Computed values

Within HISS, a neutral Cu-on-Si antisite in SrMgCu2Si2 in P-3m1 (24-atom cell) is found to have an electronic DOS in a window of about ±0.4 eV centered on the Fermi energy of 0.322 states/eV per atom.
Zn on the Fe site (Zn_Fe) in Fe2AlGe in Fm-3m, #225 (sublattice concentration 1/16) was studied in GGA-PBEsol, where its electronic DOS in a window of about ±0.4 eV centered on the Fermi energy equals 0.780 states/eV per atom, its largest on-site spin moment equals 0.000 Bohr magnetons and its degree of spin polarisation around EF equals -0.94 %.
A neutral Ag antisite on the Au site (Ag_Au) in Au3Ag2Bi3 in P63/mcm, #193 (32-atom supercell) was studied in r²SCAN (remark: doubtful: the cells may differ in a second way, such as a distortion that only some of them made, so their differences needn't come from the stated change), where its electronic DOS in a window of about ±0.4 eV centered on the Fermi energy equals 0.340 states/eV per atom.
Within GGA-PBEsol, Hf on the vanadium site (Hf_V) (site 2 of 3) in Ba5V5O14 in P-3m1, #164 (sublattice concentration 1/5) is found to have an electronic DOS in a window of about ±0.4 eV centered on the Fermi energy of 0.346 states/eV per atom, a degree of spin polarisation around EF of 73.24 %, a total magnetic moment per cell of 4 Bohr magnetons and a largest on-site spin moment of 1.153 Bohr magnetons.
A neutral In vacancy defect (Vac_In) (site 2 of 4) in EuAg4In8 in C2/m, #12 (26-atom supercell) was studied in HSEsol, where its electronic DOS in a window of about ±0.4 eV centered on the Fermi energy equals 0.294 states/eV per atom, its degree of spin polarisation around EF equals 0.49 %, its total magnetic moment per cell equals 14.19 Bohr magnetons and its largest on-site spin moment equals 7.011 Bohr magnetons.
Sn on the In site (Sn_In) (11-fold site) in CaPdIn5 in P4/mmm, #123 (sublattice concentration 1/20) was studied in HSE, where its electronic DOS in a window of about ±0.4 eV centered on the Fermi energy equals 0.331 states/eV per atom.
I on the Se site (I_Se) (site 2 of 2) in Pt3Se4 in R-3m, #166 (sublattice concentration 1/16) was studied in HISS, where its electronic DOS in a window of about ±0.4 eV centered on the Fermi energy equals 0.234 states/eV per atom.
Within r2SCAN-L, a neutral Ag vacancy defect (Vac_Ag) (site 3 of 4) in Ag9Al2Sn in P4/mmm, #123 (24-atom supercell) is found to have an electronic DOS in a window of about ±0.4 eV centered on the Fermi energy of 0.329 states/eV per atom.
C54 TiSi2 in Fddd was studied in TPSS, where its electronic DOS in a window of about ±0.4 eV centered on the Fermi energy equals 0.363 states/eV per atom.
Ta4NbW11Ge4Si28 in I4mm was studied in AM05, where its electronic DOS in a window of about ±0.4 eV centered on the Fermi energy equals 0.235 states/eV per atom.
Within HSE, Mg2Au4AgZn in P4/mmm, #123 is found to have an electronic DOS in a window of about ±0.4 eV centered on the Fermi energy of 0.237 states/eV per atom.
Pt4ZnCd2Al in Fmm2, #42 was studied in vdW-DF3-opt1, where its electronic DOS in a window of about ±0.4 eV centered on the Fermi energy equals 0.250 states/eV per atom.
Nb on the Sc site (Nb_Sc) in ScRhAu2 in P4/mmm, #123 (sublattice concentration 1/8) was studied in r²SCAN, where its electronic DOS in a window of about ±0.4 eV centered on the Fermi energy equals 0.367 states/eV per atom.
Within OFR2, Se on the S site (Se_S) (6-fold site) in ikunolite (Bi4S3) (sublattice concentration 1/12) is found to have an electronic DOS in a window of about ±0.4 eV centered on the Fermi energy of 0.187 states/eV per atom.
Within HSE12s, In4AsSb3 in P3m1, #156 is found to have an electronic DOS in a window of about ±0.4 eV centered on the Fermi energy of 0.039 states/eV per atom.
Within BEEF-vdW, Fe on the Pt site (Fe_Pt) (next to 2 Mo, 6 Ni and 4 Pt) in MoPt6Ni5 in Cmmm, #65 (sublattice concentration 1/18) is found to have an electronic DOS in a window of about ±0.4 eV centered on the Fermi energy of 1.139 states/eV per atom, a degree of spin polarisation around EF of -28.18 %, a total magnetic moment per cell of 10.16 Bohr magnetons and a largest on-site spin moment of 2.718 Bohr magnetons.